Calculated properties

With r2SCAN with a full core hole, we obtain for an O atom (neighbours Zn at 2.04 Å (which has 5 O), In at 2.07 Å (4 O), In at 2.12 Å (5 O), Zn at 2.14 Å (5 O); 2.73 Å from the defect) at an O vacancy (charge 0; the missing O was bonded to 2 In and 1 Zn; nearest metals In at 1.7 Å, In at 2.2 Å, Zn at 2.4 Å, In at 3.0 Å and In at 3.1 Å) in a-In–Ga–Zn–O with cation ratio In:Ga:Zn = 2:1:3 (remark: such values missed their lab check; a learned potential made the glass) an O K-edge absorption onset shift relative to the same atom without the defect of -0.55 eV and an O K-edge NEXAFS centroid shift referenced to the same atom without the defect of 0.03 eV. With spin-polarized r2SCAN+rVV10 on geometries relaxed without spin, we obtain for the short-circuited Cr/BaTiO3/Cr heterostructure (tetragonal P4mm film, all layers (001)-oriented) (17 cation planes thick, ending in BaO, bcc Cr strained to fit the film, started as one domain, polarity named as it started) (remark: the same calculation in HSE06 missed its lab check; the film split into two opposed domains, so its polarization and field are only means; carriers spilled into the film in r2SCAN+rVV10, so barriers and fields reflect a pinned band edge, not the interface; rough, as the potential in the film isn't linear) a Schottky barrier for electrons ΦBn (P away from the contact) of -0.45 eV, an electron injection barrier at the electrode to which the polarization points of -0.43 eV, a depth of the valence-band maximum below the electrode Fermi level (P away from the interface) of 2.60 eV and a φBp at the interface where P points from the film into the electrode of 2.58 eV. Calculations on a ferroelectric o-phase (Pca21) ZrO2 (001) layer between two grounded Ti-terminated TiN (111) contacts (8 cation planes thick, rock-salt TiN strained to fit the film, abrupt single-domain model, polarization counted from cubic fluorite, with 1/2 O added and 1/2 H added for each outermost cation at its top interface, polarized away from the top interface) with PBEsol on r2SCAN+rVV10 geometries (remark: not checked against measurements; a band edge is near the Fermi level in r2SCAN+rVV10, so carriers may spill into the film) yield an out-of-plane electric field Ez inside the film (negative if antiparallel to P) of -2.7 MV/cm. Calculations on the gas-phase protolysis Cu(acac)2 + HN(CH3)2 → Cu(N(CH3)2)(acac) + Hacac (Hacac: acetylacetone (enol), acac: acetylacetonate) with ωB97M-V//ωB97X-D3(BJ) (remark: this method missed its lab check on transition metals' reaction enthalpies) yield a reaction enthalpy ΔHr (298 K) of 90.6 kJ/mol, a reaction Gibbs free energy (T = 100 °C, p = 1 bar) of 79.5 kJ/mol, a reaction Gibbs free energy (T = 200 °C, p = 1 bar) of 76.5 kJ/mol, a reaction Gibbs free energy (T = 300 °C, p = 1 bar) of 73.6 kJ/mol and a reaction Gibbs free energy (T = 400 °C, p = 1 bar) of 70.6 kJ/mol. Calculations on interstitial Si in hexagonal lanthana (P-3m1, trigonal) with r2SCAN with HSE06 band edges (remark: r2SCAN misplaces the host's 4f levels; a lower state may be missing; an unsure finite-size correction; the host's gap may be too narrow) yield a (4+/2+) charge transition level below the CBM of 1.75 eV. Calculations on the gas-phase protolysis SiHClI2 + HI → SiHI3 + HCl with transition-state theory with Eckart tunneling on r2SCAN-D4//ωB97X-D3(BJ) (remark: the same calculation in ωB97M-V missed its lab check on rates) yield a log10(k∞/cm³ molecule⁻¹ s⁻¹) at 100 °C of -34.9, a log10(k∞/cm³ molecule⁻¹ s⁻¹) at 200 °C of -30.3, a log10(k∞/cm³ molecule⁻¹ s⁻¹) at 300 °C of -27.3 and a log10(k∞/cm³ molecule⁻¹ s⁻¹) at 400 °C of -25.2. Calculations on defect complex V_O + 2 H near the heterointerface of an amorphous SiO2 film on amorphous InGaZnO4 (in the amorphous SiO2, 5.6 Å away from interface 1) with r2SCAN (remark: one site in one model; includes a wider rearrangement of the stack; an unsure charge correction; the passivant doesn't stay bonded at the defect; not checked against measurements) yield an energy gained by binding 2 separate interstitial H atoms from 4.1 Å into a-SiO2 (positive if bound), EF at the top of the a-InGaZnO4 valence band of 0.24 eV, a binding energy (positive if bound) relative to 2 separate atoms of interstitial H 4.1 Å into the amorphous SiO2, Fermi level at mid-gap of amorphous InGaZnO4 of 0.24 eV and a binding energy relative to 2 separated H interstitials 4.1 Å deep in amorphous SiO2 (positive for binding), with the Fermi level at the a-InGaZnO4 CBM of 0.24 eV. With LAK on r2SCAN geometries, we obtain for an In atom (bonded to 5 O at 2.09 to 2.15 Å) in amorphous In-Zn mixed oxide with a molar In-to-Zn ratio of 2:1 (quenched structure 6, no defects) (remark: such values missed their lab check, which had only other elements; a learned potential made the glass) a ¹¹⁵In quadrupolar coupling constant C_Q of 131 MHz.